* H_i in the interface region of Al2O3 on As-terminated GaAs(001), GaAs side, 1.0 Å from interface 2, where Al2O3 meets the lower As-terminated (001) surface of GaAs, binds to 1 As in charge state +1 and to 1 As in charge state -1: DFT (r2SCAN) (remark: one site in one model; a metastable level in HSE06; the same calculation in HSE06 missed its lab check) Et − Ev (0/-1), GaAs 0.33 eV
* Ga_As defect near the HfO2-on-GaAs(110) interface, interface 1, upper (110) surface of GaAs adjoining HfO2: site 3.1 Å within GaAs, bonded to 4 Ga: DFT (r2SCAN) (remark: one site in one model; one charge is only metastable; includes a wider rearrangement of the stack; not converged with the cell's size; the same calculation in HSE06 missed its lab check) Et − Ev (+2/+1), GaAs -0.33 eV, Et − Ev (+2/0), GaAs -0.19 eV